* wurtzite GaN (space group P63mc), Ge on Ga's site next to interstitial H, charge 0, Cs symmetry, local vibrational mode: the 3rd highest of 3: r²SCAN mode kinetic energy fraction on the defect H 0.94, angle between the c axis and the displacement of the defect H atom 17 degrees
* the reaction C2H6* → C2H5* + H* on Si-terminated tetragonal MoSi2(112): optB88-vdW//rev-vdW-DF2 (remark: the same calculation in rev-vdW-DF2 missed its lab check) reaction barrier measured from the adsorbed reactant 1.47 eV, transition-state energy relative to the gas-phase reactant 1.18 eV
* decomposition of adsorbed CH3C(CH)(O)C(CH)CH2 to adsorbed CH3C(O)C(CH)CH2 and adsorbed CH on the Ru(10-11) surface: rev-vdW-DF2 (remark: this method missed its lab check) reaction barrier measured from the adsorbed reactant 0.53 eV
* electron-induced loss of a singly charged hydrogen cation from gas-phase HfH2Cl2 leaving neutral HfHCl2 and 2 free electrons: PBE0-D3(BJ)//ωB97X-D3(BJ) (remark: not checked against measurements) thermochemical onset at 0 K 16.81 eV
* amorphous Ga-Zn-O with Ga:Zn = 5:1, O atom (bonded to 3 Ga; 2.95 Å from the defect) at an O vacancy (charge +2; the missing O was bonded to 1 Ga and 2 Zn; nearest metals Ga at 2.3 Å, Zn at 2.9 Å, Ga at 2.9 Å, Zn at 2.9 Å and Ga at 3.3 Å): r²SCAN (remark: not checked against measurements; a learned potential made the glass; without the cell's charged background, about 0.2 eV higher per unit of positive charge; with the core hole its sign may differ) ΔEB(O 1s, initial state) with respect to the pristine-film O average 0.02 eV, change in the atom's initial-state O 1s binding energy on introducing the defect 0.17 eV
* 4-atom Rh cluster on the TiN(111) surface terminated with a monolayer of O substituting for the next N layer, most favorable adsorption geometry found, cluster unreacted with the surface: GGA-PBEsol (remark: the same calculation in r2SCAN+rVV10 missed its lab check; rests on an intact structure that is metastable against reacting with the surface; an idealized termination) binding energy per atom relative to isolated adatoms (positive = bound) 0.58 eV, energy cost of splitting off one atom as an isolated adatom 1.16 eV, energy per atom above the bulk-metal reference 2.81 eV, Eb/n relative to isolated gas-phase atoms (positive = bound) 3.87 eV, energy cost of dividing into two surface-bound clusters with 2 and 2 atoms 2.33 eV
* wurtzite Al0.75Sc0.25N alloyed with Y at 16.7% of the cation sites, (0001) layer under equibiaxial strain of -2%, one Al28Sc12Y8N48 special quasi-random cell, domain-wall-free polarity inversion through the h-BN-like layered structure: LDA Ps = ΔP/2 along the c axis 112.2 μC/cm2
* the aqueous cleavage of the Si-N bond of Si(OH)2-NH in the ring Si(OH)2NH(SiH2NH)2 (a cluster model of silicon nitride) by HF with H3O⁺, 3 further explicit waters, etchant at 1 mol/L, its parts already together, associative path: ωB97M-V/C-PCM//B3LYP-D4 (remark: this method missed its lab check) relative Gibbs energy of the pre-reactive complex (25 °C, separated reactants as zero) 2.9 kJ mol⁻¹, free energy of the Si–F bond-forming transition state TS1 relative to the isolated reactants at 25 °C 13.9 kJ mol⁻¹, Gibbs energy change from the separated reactants to the first intermediate (adduct) at 25 °C -18.6 kJ mol⁻¹, Gibbs free energy change from the isolated reactants to the second transition state (hydrogen transfer) at 25 °C -23.7 kJ mol⁻¹, Gibbs free energy of the second intermediate (adduct) relative to the separated reactants at 25 °C -46.3 kJ mol⁻¹, Gibbs free energy of the product complex relative to the separated reactants at 25 °C -101.6 kJ mol⁻¹
* reaction BC* → B* + C* on Si-terminated MnP-type RhSi(011) (axes b < a < c): harmonic transition-state theory on r2SCAN+rVV10//rev-vdW-DF2 (remark: the same calculation in rev-vdW-DF2 missed its lab check on barriers; only an estimate, as no saddle converged) log10(kf/s⁻¹) at 200 °C -9.5, log10(kf/s⁻¹) at 300 °C -5.6, log10(kf/s⁻¹) at 400 °C -2.8, log10 of the backward rate constant in site⁻¹ s⁻¹ at 300 °C and unit coverages 4.5
* polar orthorhombic (Pca21) HfO2 with Si on 6.25% of the cation sites and uncompensated vacancies on 3.12% of the O sites, stress-free, one quasi-random Hf30Si2O62 cell: r²SCAN (remark: not checked against measurements) mean static dielectric constant at fixed strain 22.4, mean high-frequency relative permittivity 4.96, static dielectric tensor component ε11 at fixed strain, with 1 along the long axis a 19.3, static dielectric constant along b at fixed strain 24.6, clamped static relative permittivity along the polar axis c 23.4
* defective α-AlF3(01-12) surface with one AlF3 added as an ad-unit, ligand transfer F* + SiCl2(CH3)2 → Cl* + SiFCl(CH3)2, which hands Cl to the added Al atom (originally bonded to 5 F), surface area of 1.92 nm² per cell: transition-state theory on r2SCAN+rVV10 (remark: this method missed its lab check on barriers; the barrier may be largely the molecule's release from another site) log10 of the reaction rate per free site (s⁻¹) from the gas at 1 Torr and 150 °C -8.7, log10 of the reaction rate per free site (s⁻¹) from the gas at 1 Torr and 250 °C -7.0, log10 of the reaction rate per free site (s⁻¹) from the gas at 1 Torr and 350 °C -5.7, log10 of the first-order rate constant in s⁻¹ for reaction of the adsorbed reactant at 150 °C -6.9, log10 of the first-order rate constant in s⁻¹ for reaction of the adsorbed reactant at 250 °C -3.2, log10 of the first-order rate constant in s⁻¹ for reaction of the adsorbed reactant at 350 °C -0.6
* GeHI2⁺ formation from gas-phase GeH2I2 (e⁻ + GeH2I2 → GeHI2⁺ + H + 2e⁻): CCSD(T)//ωB97X-D3(BJ) (remark: not checked against measurements) thermochemical onset at 0 K 10.82 eV
* CH3NH2* → CH3NH* + H* on the Mo/N-terminated β-Mo2N(001) surface: harmonic transition-state theory on r2SCAN+rVV10//rev-vdW-DF2 (remark: the same calculation in rev-vdW-DF2 missed its lab check on barriers) log10(kf/s⁻¹) at 200 °C 3.7, log10(kf/s⁻¹) at 300 °C 5.3, log10(kf/s⁻¹) at 400 °C 6.5, log10 of the backward rate constant in site⁻¹ s⁻¹ at 300 °C and unit coverages 1.9, log₁₀ of the surface reaction probability per collision from the gas phase at 300 °C 0.0
* the gas-phase dissociative electron attachment e⁻ + TaF3(OH) → TaF2(OH) + F⁻: B2GP-PLYP-D3(BJ)//ωB97X-D3(BJ) (remark: not checked against measurements) thermochemical onset at 0 K 2.36 eV
* clean Mo(110) surface, O atom (bonded to C, and to 3 Mo of the surface) of intact adsorbed acetic acid, areal coverage of 0.89 per square nanometer: r2SCAN ΔSCF on r2SCAN+rVV10 geometries O 1s core-level binding energy (CLBE, Fermi-level reference, aligned to one measured peak) 531.77 eV
* amorphous InGaZnO_x (In/Ga/Zn molar ratio 1/4/1), O atom (bonded to 3 Ga; 3.27 Å from the defect) at an O vacancy holding one H (charge -1; as H on metal; the missing O was bonded to 1 In and 2 Ga; nearest metals Ga at 1.7 Å, In at 1.8 Å, Ga at 2.3 Å, Ga at 3.2 Å and Ga at 3.3 Å): r²SCAN (remark: such values missed their lab check; a learned potential made the glass; metals trap two of the electrons, and in HSE06 such forms are almost never as stable as charge +1) ¹⁷O quadrupolar coupling constant C_Q 4.60 MHz, electric-field-gradient (EFG) asymmetry η 0.48
* InGaZnO4 (amorphous, quench rate = 3 K/ps), Zn atom (bonded to 5 O at 1.94 to 2.39 Å), defect-free, melt-quenched sample 1: LAK on r2SCAN geometries (remark: such values missed their lab check; a learned potential made the glass) ⁶⁷Zn quadrupole coupling constant (C_Q) -19.4 MHz
* the gas-phase dissociative electron attachment e⁻ + Mo(NtBu)Br → MoBr + NtBu⁻: r2SCAN-D4//ωB97X-D3(BJ) (remark: not checked against measurements) thermochemical onset at 0 K 4.23 eV
* free-standing rock-salt (Fm-3m) AlN(110) slab with 9 cation layers, clean surface: HSE06 on r2SCAN+rVV10 geometries (remark: not checked against measurements; the k-mesh can miss a band edge) electron affinity E_vac − EC (bulk EC, avg. of both faces) -0.27 eV
* layer of P adatoms on the Al-terminated (100) surface of RuAl, in-plane cell area 1.07 nm²: RPBE//rev-vdW-DF2 (remark: not checked against measurements) average formation energy per adsorbate at a coverage of 16.7 nm⁻², relative to gas-phase PH3 and H2 0.03 eV, average formation energy per adsorbate at a coverage of 22.3 nm⁻², relative to gas-phase PH3 and H2 0.46 eV
* amorphous InGaZnO_x (In/Ga/Zn molar ratio 5/1/6), Zn atom (bonded to 4 O; 2.64 Å from the defect) at an O vacancy (charge 0; the missing O was bonded to 2 In and 2 Zn; nearest metals In at 1.4 Å, Zn at 2.2 Å, Zn at 2.6 Å, Zn at 2.6 Å and In at 2.7 Å): HSE06 on r2SCAN geometries (remark: such values missed their lab check; a learned potential made the glass) ⁶⁷Zn quadrupole coupling constant (C_Q) 20.2 MHz
* Mg segregant at the N-terminated Cu(111)/TiN(111) coincidence interface, interfacial solute density of one atom per 0.66 nm², 4:3 surface cells in coincidence at 30°, TiN side strained by -2.4% and -2.4%: GGA-PBEsol (remark: the same calculation in r2SCAN missed its lab check; an idealized interface, with no sites tried inside the TiN; the two sides sheared, so it depends on the coverage) Rice-Wang embrittlement energy per solute atom, signed negative for embrittlers and positive for cohesion enhancers, solute ending up on the Cu fracture surface 0.39 eV
* S substituting for Al at the Σ5 (210)[001] symmetric tilt grain boundary in CsCl-type NiAl, 2.73 solute atoms per nm²: r2SCAN + Landauer transport (remark: this method missed its lab check on pure metals' clean boundaries; may not be converged) RA_doped − RA_clean 0.039 fΩ m², area-normalized resistance 0.856 fΩ m², mean electron reflectivity 46.5 %, Landauer conductance per unit area 0.5438 ×10¹⁵ S/m²
* 4H-SiC (space group P6₃mc) in which As replaces 2.08% of the C atoms (1.0×10²¹ cm⁻³), ordered neutral h-site dopants, 4 Si neighbors, undoped-host lattice (r2SCAN), site sym. 3m, w/o SOC: r²SCAN (remark: not checked against measurements; another form is close in energy, and other methods may prefer it) free-electron count per dopant 1
* *HCHO → *HCO + *H on the Ni/Si-terminated NiSi(111) facet: harmonic transition-state theory on rev-vdW-DF2 (remark: this method missed its lab check on barriers) log10(kf/s⁻¹) at 200 °C 4.5, log10(kf/s⁻¹) at 300 °C 6.0, log10(kf/s⁻¹) at 400 °C 7.0, log10 of the backward rate constant in site⁻¹ s⁻¹ at 300 °C and unit coverages 4.6, log₁₀ of the surface reaction probability per collision from the gas phase at 300 °C 0.0
* single Ga atom on freestanding graphene with a four-atom vacancy (one C atom and its three neighbours missing), at the highest point of the minimum-energy path through the sheet: r2SCAN+rVV10 (remark: the spin state depends on the k-mesh) m_Hirshfeld(Ga) 0.09 Bohr magnetons, net magnetic moment (spin) 1 Bohr magnetons
* HfNi3 (space group R-3m), r2SCAN-relaxed structure: LAK + Boltzmann transport with a constant mean free path (remark: the same calculation in r2SCAN missed its lab check; the mean Hall coefficient's sign depends on the scattering that is assumed; so anisotropic that a polycrystal's value can lie far from the mean) 295 K ordinary Hall coeff. (low field, B along a, − for electrons, + for holes) -12.4 ×10⁻¹⁰ m³/C, low-field ordinary Hall coeff. (295 K, B ∥ c, n-type negative) 20.2 ×10⁻¹⁰ m³/C, direction-averaged ordinary low-field Hall coefficient RH at 295 K (negative for electrons) -1.51 ×10⁻¹⁰ m³/C
* gas-phase H2 activation by PtCl2(CO)2 through oxidative addition to yield PtH2Cl2(CO)2: ωB97M-V//ωB97X-D3(BJ) (remark: this method missed its lab check on activation energies) ΔH‡ (298 K, singlet path, vs. separated reactants) 119.2 kJ mol⁻¹
* gas-phase dissociative ionization e⁻ + BiPh → Bi⁺ + Ph + 2 e⁻: CCSD(T)//ωB97X-D3(BJ) (remark: not checked against measurements; an atom's spin-orbit lowering may be too small) thermochemical onset at 0 K 9.48 eV
* 3C-silicon carbide, Ta_C defect, q = +1, Ta relaxed off-site, no electron–phonon scattering, defect density 1e20 cm⁻³, T = 300 K, relaxation time approximation: HSE06 (partly with r2SCAN force constants) + T-matrix and Boltzmann transport (remark: the same calculation in r2SCAN missed its lab check on dopants that give free carriers; the defect's scattering is probably a little low; may not be converged in the phonon mesh; from a small supercell, whose images affect the defect strongly) frequency at which the cumulative κL reaches 50% of its total 1.9 THz, phonon mean-free-path threshold below which 50% of heat conduction occurs 880 nm
* LiF(100), reaction Li* + F* + HCl(g) → LiCl* + HF(g) at a top Li atom (originally bonded to 5 F), surface area of 1.18 nm² per cell: HSE06-D3(BJ)//r2SCAN+rVV10 (remark: not checked against measurements) reaction energy of the ligand's uptake 0.10 eV
* amorphous WO3 with 4.1 OH/nm² (model of the native oxide on W), reaction HfCp2Cl2 → Hf(C5H5)2Cl* + Cl* (HfCp2Cl2 = dichlorobis(cyclopentadienyl)hafnium), A = 1.46 nm² per cell: HSE06-D3(BJ)//r2SCAN+rVV10 (remark: r2SCAN+rVV10 missed its lab check on barriers; a lower path may exist; one patch of a glass that a learned potential made) activation barrier relative to the adsorbed state 0.46 eV, ETS relative to the separated reactants -0.78 eV